{"formula": "Bi2InSbS6", "sg": "Cm", "xc": "HSE06@PBE", "theoretical band-gap energy [eV]": 1.7}